According to r²SCAN+U, the orthorhombic cobalt chromate (0 1 1) surface (space group Cmcm) (on: cation) has an E_ads (H2O, metal/metalloid ion site) of -1.05 eV, an E_ads (NH3, metal/metalloid ion site) of -1.29 eV and a H2O adsorption energy minus NH3 adsorption energy on a metal/metalloid cation of 0.24 eV.
At the r2SCAN level, the orthorhombic AlNTa3 (1 3 1) surface (space group Cmcm) shows a surface energy per unit area of 2.26 J/m2.
According to the study of adsorption in HSE06+D4 (starting from r²SCAN's structures), the (010) surface of Ca5Rh14B10 (space group Fmmm) has a CO adsorption energy (HSE06+D4) of -3.01 eV.
At the r2SCAN level, rhombohedral Pd3Rh2 (space group R-3m) shows an elongation of the equilibrium crystal shape of 1, a particle flatness (Wulff model) of 1.17, a percentage area of the main crystallographic form in the equilibrium habit of 41 %, a mean specific surface energy of the Wulff polyhedron of 1.758 J/m2, a formation energy of a 5-nanometer particle of 0.239 eV atom⁻¹ and a Wadell sphericity of the Wulff polyhedron of 0.92.
According to r²SCANh, orthorhombic Ni6Y3Zn5 (space group Immm) has a formation energy per atom of -0.36 eV atom⁻¹.
According to r2SCAN, orthorhombic As4Pr5Te (space group Immm) has a bulk modulus K of 71 GPa.
According to PBEsol, Zr2TaC3 (space group I4/mmm) has a bulk modulus K of 269 GPa.
At the a search for surface states (r²SCAN+rVV10) level, rhombohedral Se4Sn3Sr (space group R-3m) shows a calculated portion of the bandgap spanned by surface states of 0.00 eV, a calculated band gap narrowing due to occupied surface states of 0.00 eV and a calculated extension of empty surface states into the gap from the conduction band edge of 0.00 eV.
At the r²SCAN+U level, V12O29 (space group C2/m) shows a formation energy per atom of -2.29 eV atom⁻¹.
At the r2SCAN level, the monoclinic GaGe2Li5O8 (0 1 0) surface (space group Cc) shows an ionization potential (IP) of 6.29 eV.
According to r2SCAN, monoclinic As2GdPd3 (space group C2/m) has a bulk modulus K of 131 GPa.
According to a hydrogen-like model (on r²SCAN+rVV10's band mass), interstitial Na in hexagonal GeSb4Te7 (space group P-3m1) (remark: a hydrogen-like estimate) has a donor level below the CBM of 0.00 eV and a depth of the deepest CTL from the closest band edge of 0.00 eV.
At the r²SCAN+rVV10, against HSE06's band edges level, H_i in cotunnite (lead(II) chloride) shows a depth of the deepest CTL from the closest band edge of 1.80 eV, a donor level below the CBM of 1.80 eV, an acceptor ionization energy ΔEA from the valence band edge of 3.01 eV and a H⁺ interstitial formation energy at the valence band edge of -0.95 eV.
At the HSE06 with spin-orbit coupling where it matters, averaged at 300 K, over all directions level, cubic ordered In0.25Al0.75As (space group P-43m) shows a direction-averaged hole mass from HSE06 of 0.60 mₑ.
At the r²SCAN+rVV10 level, monoclinic Be2MgSe3 (space group Cc) shows a shear modulus of 35 GPa and a Young's modulus of 91 GPa.
According to r2SCAN, Ba2Ta5O9 (space group P4/mmm) has a bulk modulus K of 208 GPa.